Computed values

## vapor-phase conversion of Ir(CH2CHCH2)(CO)2 into IrH(CH2CHCH2)(SiHCl2)(CO)2 via SiH2Cl2 oxidative addition
ωB97X-D3(BJ) results
S(TS) − S(separated reactants) at 298 K and 1 bar on the singlet spin surface: -170.8 J/(mol K)
ΔE_ZPE (singlet TS minus separated reactants): 1.7 kJ/mol

## amorphous InGaZnO4 of low density (4.75 g/cm³), hydroxyl's O at an O vacancy holding two H (charge +2)
HSE06 ΔSCF on r2SCAN geometries results
remark: a learned potential made the glass; without the cell's charged background, about 0.2 eV higher per unit of positive charge; some sites include a lasting rearrangement of the glass
average O 1s binding energy shift of 8 sites with respect to the O average in the defect-free film: 2.12 eV
O 1s BE shift vs. the defect-free film's O mean (lowest of 8 sites): 1.75 eV
O 1s BE shift vs. the defect-free film's O mean (highest of 8 sites): 2.56 eV

## Ca2Ag7 [No. 63], r2SCAN-relaxed structure, b < a < c
PBEsol + Boltzmann transport with a constant mean free path results
remark: not checked against measurements
three-axis-averaged transverse orbital Δρ/ρ(0) at Bℓ = 100 T nm (ℓ the mean free path): 6.3 %
three-axis-averaged transverse orbital Δρ/ρ(0) at Bℓ = 1000 T nm (ℓ the mean free path): 96 %
orbital Δρ/ρ (B ∥ I, three-axis average, Bℓ = 100 T nm): 3.0 %
orbital Δρ/ρ (B ∥ I, three-axis average, Bℓ = 1000 T nm): 38 %

## indium gallium oxide (amorphous, 1 In per 1 Ga), O atom (bonded to 1 In and 2 Ga; to 2 In and 2 Ga without the defect; 3.35 Å from the defect) at interstitial H (charge +1; as a hydroxyl; nearest metals In at 2.7 Å, In at 2.7 Å, Ga at 2.8 Å, In at 2.8 Å and In at 2.9 Å)
r²SCAN results
remark: such values missed their lab check; a learned potential made the glass; includes a lasting rearrangement of the glass
C_Q(¹⁷O): 4.10 MHz
asymmetry η_Q of the quadrupole coupling tensor: 0.88

## attack of HF(aq) that breaks the Si–N bond of Si(NH2)3-NHSi(NH2)3 (a cluster representing silicon nitride), extra explicit waters: 3, etchant: 1 M, mechanism: associative
r2SCAN-D4/SMD//B3LYP-D4 results
remark: this method missed its lab check; the change with temperature is unreliable; probably overstates the barrier, as another protonated group would leave first; ωB97M-V's Si-N barriers are far below those from measured etch rates
log₁₀(k_TST/s⁻¹) per bond (80 °C, [etchant] = 1 M): 6.0

## c-C5H5(a) → c-[CCHCHCHCH](a) + H(a) on NbSi2(10-12) (Si-terminated)
harmonic transition-state theory on r2SCAN+rVV10//rev-vdW-DF2 results
remark: the same calculation in rev-vdW-DF2 missed its lab check on barriers
log10 of the forward rate constant in s⁻¹ at 200 °C: 4.1
log10 of the forward rate constant in s⁻¹ at 300 °C: 5.7
log10 of the forward rate constant in s⁻¹ at 400 °C: 6.9

## amorphous SiO2 surface carrying 4.1 × 10¹⁴ OH/cm², band of the Si-O stretch of O bonded to Hf and Si (mixed with the symmetric Hf-O stretch of O bonded to Hf and Si; motion of the slab's own bonds; the highest in wavenumber of 3 such; one mode per cell) at the reacting site after the step O-H* + (O)2HfCl2* → (O)3HfCl* + HCl (earlier: HfCl4 binds at O-H and loses Cl as HCl, then the grafted group loses Cl as HCl to another O-H), 1.5 nm² per periodic cell
r2SCAN+rVV10 results
remark: one small patch, and a learned potential made the glass; the product may have lower forms
bond length averaged over the stretching bonds: 1.608 Å
Cartesian IFC between the bonded atoms in the bond direction: 26.3 eV/Å²
assigned motion's contribution to the vibrational band: 55 %

## gas-phase dissociative ionization e⁻ + AlMe(NMe3) → AlMe + NMe3⁺ + 2 e⁻
B2GP-PLYP-D3(BJ)//ωB97X-D3(BJ) results
remark: not checked against measurements
thermochemical threshold at 0 K: 8.26 eV

## atomic Cl adsorbed on bare TiN(111), ending in Ti, 1.08/nm² coverage
r2SCAN+rVV10 results
remark: the slab's magnetism is unchecked; the slab's magnetism is probably much exaggerated
length of the shortest adsorbate-to-surface Cl-Ti bond: 2.50 Å

## BH2OC(CH3)(CHC(CH3)(O)) adsorbed on Rh(211)
RPBE//rev-vdW-DF2 results
remark: the same calculation in rev-vdW-DF2 missed its lab check; some starts fell apart, so it may be short-lived
binding energy to the surface (negative if bound): -0.46 eV
E_form using BH3, H2O, CH4 and H2 gases as references: 4.18 eV

## short-circuited TaN(111)/Hf0.5Zr0.5O2(001)/TaN(111) capacitor with a polar Pca2_1 film and Ta-terminated electrodes, d = 6 cation planes, ordered cation sublattice, B1-phase TaN strained to be commensurate with the film, one domain, abrupt junctions, P referred to the cubic fluorite parent phase
HSE06 band edges on the r2SCAN+rVV10 line-up results
remark: this method missed its lab check; the film is so thin that its interfaces distort its middle; an electrode reconstructed
electron barrier height for polarization directed away from the interface: 1.49 eV
electron barrier Φ_e at the interface with positive bound polarization charge: 2.08 eV
p-type Schottky barrier with polarisation pointing away from the interface: 4.34 eV
E_F − E_V at the interface that the polarisation points towards: 3.75 eV

## elementary step CH3N(CH2)CHCHN(CH3)CH3* → CH3N(CH2)CHCHN(CH2)CH3* + H* on the Ni-terminated (100) surface of δ-Ni2Si (axes b < a < c)
optB88-vdW//rev-vdW-DF2 results
remark: the same calculation in rev-vdW-DF2 missed its lab check
activation energy (E_a) relative to the adsorbed reactant state: 0.71 eV